Simulation summary

Within r2SCAN+rVV10, the reaction O-Zr(NMe2)3* + H → O-Zr(NMe2)2* + HNMe2 (ligand's removal by a hydrogen atom; following O-H* + Zr(NMe2)4 → O-Zr(NMe2)3* + HNMe2; the grafted Zr is bonded to one O and one OH of the surface) on α-cristobalite SiO2(101) terminated by 4.9 non-geminal single silanol groups per nm² (in-plane supercell area 1.63 nm²) (remark: not checked against measurements; a lower path may exist; other bonds change too) is found to have a barrier for the back reaction of the adsorbed products of 1.14 eV and a max(E_j − E_i) over all states i and later states j of the reaction path, including the desorbed state of 0.62 eV.
Within HSE06-D3(BJ)//r2SCAN+rVV10, the reaction GeH4(g) → GeH3* + H* (dissociative adsorption) at two neighbouring rebonded atoms at a step's foot (bare Si and bare Si) on clean vicinal Si(001)-2×1 with rebonded SB steps (in-plane supercell area 4.73 nm²) (remark: r2SCAN+rVV10 missed its lab check on barriers; a structure isn't fully relaxed; the steps were kept buckled, though a level form with spins is lower in some methods) is found to have a reverse activation energy of 2.25 eV.